PtAu2Al6 (P-3m1); r²SCAN, for the best-conducting or the mean polarisation; energy of the lowest plasmon for the best-conducting or the mean polarisation: 2.55 eV
Zn3WN4 (P-43m); derived from a calculation of effective masses (r²SCAN on LDA's structure, without spin-orbit coupling); ratio of the heavier carrier's mean mass to the lighter one's: 1.24
SrCaPd2 (Fm-3m); r²SCAN; energy of formation: -0.57 eV per atom
HgAsO3 (P6_3/mcm); r²SCAN+rVV10; energy of formation: -1.09 eV per atom